Calculated properties

monoclinic ZrO2, C–C defect pair (C_{O}–C_{O}), charge -1, spin 1/2, on the O site with 4 Zr at a mean 2.21 Å and the O site with 3 Zr at a mean 2.09 Å, about C1 symmetry, nucleus: Zr with 6 O at 2.11 to 2.21 Å and 1 C at 2.41 Å, 2.95 Å from the atom with the most spin by DD-PBE0 on HSE06 geometries (remark: hardly checked against measurements for such a metal; this charge is never the stable one; much of the isotropic part may be the PAW potential's error; the isotropic part is numerically unsure by about 3 MHz; the orbital term is left out, and may be large; the isotropic part lacks core polarization) -> ⁹¹Zr isotropic hyperfine coupling constant -36.7 MHz